First-principles data

compound & space group & case & functional & remark & result \\
\hline
bare Mo(110) surface & - & O atom (in CO; bonded to C, and to 2 Mo of the surface) of the adsorbed product of the step CoCp(CO)2 → Co(C5H5)(CO)* + CO*, coverage 0.89 per nm² & r²SCAN+rVV10 & the product may have lower forms & bond length O-C 1.28 Å; shortest bond length O-Mo (to the surface) 2.29 Å; longest bond length O-Mo (to the surface) 2.35 Å; height above the adsorbate-free surface's top heavy atom 1.9 Å \\
a-SiO2 with CH3 bonded to surface Si at 4.1 groups/nm² & - & O atom (in a molecule with no bond to the surface; bonded to C and Si; one of 4 alike) of intact adsorbed Si(OEt)4, coverage 0.69 per nm² & r²SCAN+rVV10 & one small patch, and a learned potential made the glass & bond length O-C 1.43 Å; bond length O-Si 1.62 Å; height above the adsorbate-free surface's top heavy atom -0.2 Å \\
bare TiN(100) & - & O atom (bonded to C, and to Ti of the surface; accepting an H bond from O) of intact adsorbed hexafluoroacetylacetone (enol), coverage 0.86 per nm² & r²SCAN+rVV10 & at best metastable, as a reacted form is lower & bond length O-C 1.34 Å; bond length O-Ti (to the surface) 2.01 Å; hydrogen-bond length from H to its acceptor (accepted from O) 1.91 Å; height above the adsorbate-free surface's top heavy atom 2.0 Å \\
CoSi2(111) (bare, Si-Co-Si termination) & - & O atom (in C2H3O; bonded to C, and to Si of the surface) of reacted acetic acid (split into C2H3O (on Co and Si) and OH (on Si)), coverage 0.91 per nm² & r²SCAN+rVV10 & other products may be lower & bond length O-C 1.32 Å; bond length O-Si (to the surface) 1.75 Å; height above the adsorbate-free surface's top heavy atom 1.6 Å \\
clean amorphous InGaZnO4 surface & - & O atom (bonded to C, and to Zn of the surface) of intact adsorbed CoCp(CO)2, coverage 0.86 per nm² & r²SCAN+rVV10 & one small patch, and a learned potential made the glass; a bond of the surface opens & bond length O-C 1.27 Å; bond length O-Zn (to the surface) 2.02 Å; height above the adsorbate-free surface's top heavy atom 0.0 Å \\
bare C54-TiSi2(001) & - & O atom (bonded to C and Al, and to Ti of the surface) of intact adsorbed AlMe2(OiPr), coverage 0.64 per nm² & r²SCAN+rVV10 & the thin slab distorts; the surface is metastable, as it has a lower form; a bond of the surface opens & bond length O-C 1.45 Å; bond length O-Al 1.89 Å; bond length O-Ti (to the surface) 2.08 Å; height above the adsorbate-free surface's top heavy atom 1.9 Å \\
(-111)-oriented monoclinic ZrO2 after surface hydroxylation (4.5 × 10¹⁴ OH/cm² in bridging sites) & - & O atom (in C3H5O2; bonded to C; accepting 2 H bonds from O) of reacted EtCOOH (split into C3H5O2 (on Zr) and H (on O)), coverage 0.75 per nm² & r²SCAN+rVV10 & other products may be lower & bond length O-C 1.25 Å; shortest hydrogen-bond length from H to its acceptor (accepted from O) 1.58 Å; height above the adsorbate-free surface's top heavy atom 1.5 Å \\
Ru(0001), with a quarter layer of O in hcp hollows (2×2) & - & O atom (bonded to C, and to 2 Ru of the surface) of intact adsorbed HCHO, coverage 0.99 per nm² & r²SCAN+rVV10 & - & bond length O-C 1.41 Å; shortest bond length O-Ru (to the surface) 2.10 Å; longest bond length O-Ru (to the surface) 2.11 Å; height above the adsorbate-free surface's top heavy atom 0.6 Å \\
4H-silicon carbide & - & F(i)–O(i), 4H polytype, charge -1, Cs symmetry & DFT (r2SCAN) & - & bond length O-C (at the defect) 1.433 Å; bond length F-Si (the shortest at the defect) 1.852 Å; net spin moment 0 μB \\
bare Cu(111) surface & - & O atom (bonded to C, and to Cu of the surface) of intact adsorbed CF3COOH, coverage 1.14 per nm² & r²SCAN+rVV10 & - & bond length O-C 1.22 Å; bond length O-Cu (to the surface) 2.12 Å; height above the adsorbate-free surface's top heavy atom 2.2 Å \\
beta-silicon nitride & P6_3/m, no. 176 & C(N)–O(i), charge +2, C1 symmetry & DFT (r2SCAN) & - & bond length O-C (at the defect) 1.380 Å; net spin moment 1 μB \\
bare RuAl(110) & - & O atom (in C2CoNO3; bonded to C, and to Ru of the surface) of reacted Co(CO)3(NO) (split into C2CoNO3 (on Al and Ru) and CO (on Ru)), coverage 1.00 per nm² & r²SCAN+rVV10 & other products may be lower & bond length O-C 1.22 Å; bond length O-Ru (to the surface) 2.30 Å; height above the adsorbate-free surface's top heavy atom 2.2 Å \\
hydroxylated monoclinic (-111) HfO2 with surface densities of 2.3 × 10¹⁴ cm⁻² terminal OH, 2.3 × 10¹⁴ cm⁻² bridging OH and 2.3 × 10¹⁴ cm⁻² H2O & - & O atom (in CHO2; bonded to C, and to Hf of the surface) of reacted HCOOH (split into CHO2 (on Hf) and H (on O)), coverage 0.76 per nm² & r²SCAN+rVV10 & other products may be lower & bond length O-C 1.26 Å; bond length O-Hf (to the surface) 2.16 Å; height above the adsorbate-free surface's top heavy atom 0.2 Å \\
(2×2) phase of fcc-site O on Ir(111) at 1/4 ML coverage & - & O atom (bonded to C; one of 4 alike) of intact adsorbed Mo(CO)6, coverage 0.98 per nm² & r²SCAN+rVV10 & partly dissociated, with a bond stretched by over 18%; at best metastable, as a reacted form is lower; a bond of the surface opens & bond length O-C 1.14 Å; height above the adsorbate-free surface's top heavy atom 2.0 Å \\
hydroxylated α-Al2O3(0001), with 15.3 bridging OH per nm² & - & O atom (in C5HF6O2, which has no bond to the surface; bonded to C; accepting an H bond from O; one of 2 alike) of reacted hexafluoroacetylacetone (enol) (split into C5HF6O2 (with no bond to the surface) and H (on O)), coverage 0.73 per nm² & r²SCAN+rVV10 & other products may be lower & bond length O-C 1.24 Å; hydrogen-bond length from H to its acceptor (accepted from O) 1.85 Å; height above the adsorbate-free surface's top heavy atom 2.4 Å \\
gaseous trifluoroacetic acid (CF3COOH) & - & O atom (bonded to C), isolated molecule & r²SCAN+rVV10 & - & bond length O-C 1.19 Å \\
gaseous dimethyl ether (Me2O) & - & O atom (bonded to 2 C), isolated molecule & r²SCAN+rVV10 & - & bond length O-C 1.41 Å \\
bare W(110) surface & - & O atom (bonded to C; one of 3 alike) of intact adsorbed Mo(CO)6, coverage 0.88 per nm² & r²SCAN+rVV10 & at best metastable, as a reacted form is lower & bond length O-C 1.14 Å; height above the adsorbate-free surface's top heavy atom 4.4 Å \\
Si0.5Ge0.5(100)-(2×1):H with one H per dimer atom & - & O atom (in C3H7O; bonded to C, and to Si of the surface) of reacted acetone (turned into C3H7O (with H from the slab, on Si)), coverage 0.82 per nm² & r²SCAN+rVV10 & one random arrangement of the alloy; other products may be lower & bond length O-C 1.45 Å; bond length O-Si (to the surface) 1.65 Å; height above the adsorbate-free surface's top heavy atom 1.6 Å \\
bare Rh(111) surface & - & O atom (bonded to C, and to Rh of the surface; accepting an H bond from O) of intact adsorbed acetylacetone (enol), coverage 1.01 per nm² & r²SCAN+rVV10 & - & bond length O-C 1.36 Å; bond length O-Rh (to the surface) 2.05 Å; hydrogen-bond length from H to its acceptor (accepted from O) 1.62 Å; height above the adsorbate-free surface's top heavy atom 2.0 Å \\
Si(100)-(2×1) with every dimer capped by one OH and one H, the OH groups aligned on one side of the row & - & O atom (in C2HF3O2; bonded to C, and to Si of the surface) of reacted CF3COOH (inserted into a surface Si-Si bond), coverage 0.85 per nm² & r²SCAN+rVV10 & other products may be lower & bond length O-C 1.40 Å; bond length O-Si (to the surface) 1.67 Å; height above the adsorbate-free surface's top heavy atom -0.4 Å \\
bare NiSi(010), in the setting Pnma, whose b is the shortest axis & - & O atom (bonded to C, and to Si of the surface; accepting an H bond from O) of intact adsorbed acetylacetone (enol), coverage 0.89 per nm² & r²SCAN+rVV10 & the thin slab distorts; the surface is metastable, as it has a lower form & bond length O-C 1.39 Å; bond length O-Si (to the surface) 1.80 Å; hydrogen-bond length from H to its acceptor (accepted from O) 1.48 Å; height above the adsorbate-free surface's top heavy atom 1.6 Å \\